First-principles data

Compound & Symmetry & System & Functional & Remark & Result & observed \\
\hline
NdYGaAlO6 & P-1 & - & r²SCAN & - & bulk modulus 198 GPa & - \\
K3Na2Ag3Sn4O12 & C2/m & (101) face & r²SCAN & - & surface energy 0.65 J/m2 & - \\
Cd(OH)Cl & P63mc & - & G0W0@r²SCAN (with r²SCAN's spin-orbit coupling added) & - & calculated least direct gap by G0W0 with spin-orbit coupling 4.92 eV; calculated excess of the least direct gap over the band gap by G0W0 with spin-orbit coupling 0.00 eV & - \\
Li6Ca3MgP2N8 & P1 & (10-1) surface & r²SCAN & - & surface energy 0.97 J/m2 & - \\
CsCl-type RuSi & Pm-3m & single platinum impurity atom & r²SCAN & - & heat of solution of Pt on Ru's site 0.81 eV; heat of solution of Pt on Ru's site at saturation 1.81 eV; change of volume by one atom of Pt on Ru's site 4.3 Å³ & - \\
MgSc8(SH)6S10 & C2 & (100) face & r²SCAN & - & surface energy 0.44 J/m2 & - \\
Ca8Ti7TcO24 & P-1 & - & r²SCAN & - & magnetic moment 0.00 μB/atom & - \\
La3MgO & Pm-3m & (100) surface & r²SCAN & on the La2O side of (100), with the saddle 0.12 eV below the gas & barrier to splitting gaseous H2 in r2SCAN 0 eV & - \\
Mn7Fe5Ge6 & Amm2 & (111) face & r²SCAN & - & surface energy 1.44 J/m2 & - \\
La4ZnTe3 & Pm-3m & - & r²SCAN+rVV10 & - & density 6.29 g/cm³; energy above competing phases 34 meV/atom; cohesive energy 4.69 eV/atom; states at Fermi level 0.59 per eV per atom & - \\
Ca3Cd(O2)4 & R-3 & - & HSE & - & calculated band gap 4.81 eV & - \\
SrCaLaTaO6 & P21 & - & HSE & - & volume 14.1 Å³/atom & - \\
La3SnO6 & R-3 & - & r²SCAN & - & shear modulus 38 GPa; Young's modulus 103 GPa & - \\
Sr6Mn2TiGe3O18 & P4mm & - & r²SCAN & - & magnetic moment 0.00 μB/atom & - \\
SrAl2Te4 & I422 & - & HSE & - & calculated band gap 2.16 eV & - \\
Li3InSe2Cl2 & P-4m2 & - & r²SCAN+rVV10 & - & calculated band gap 2.55 eV & - \\
CaLaCu4 & Imm2 & (011) surface & r²SCAN & - & surface energy 0.80 J/m2 & - \\
La7ThTa7SiO32 & P1 & - & GGA-PBEsol & - & volume 13.1 Å³/atom & - \\
Mg2BeS3 & Cmc21 & - & HSE & - & formation energy -1.42 eV/atom & - \\
Fe2Ti3O9 & C2/c & - & r²SCAN & - & density 4.59 g/cm³; energy above competing phases 34 meV/atom; cohesive energy 6.20 eV/atom & Fe2Ti3O9 (hexagonal Fe2O3·3TiO2 mineral): density 4.25 g/cm³ \\
V16N17 & P-6m2 & - & r²SCAN & - & formation energy -1.28 eV/atom & - \\
Na2Sr3NdCuZn4Si5 & R3m & - & r²SCAN+rVV10 & - & elongation of the equilibrium shape 1; flatness of the equilibrium shape 4.89; share of the equilibrium shape on its main form of face 72 %; mean surface energy of the equilibrium shape 0.46 J/m²; formation energy of a 5 nm particle -0.302 eV per atom; sphericity of the equilibrium shape 0.62 & - \\
Sc3Hf11C13 & R-3m & - & r²SCAN & - & shear modulus 160 GPa; Young's modulus 381 GPa & - \\
NiPt2PbSb2 & P63/mmc & - & r²SCAN & - & bulk modulus 123 GPa & - \\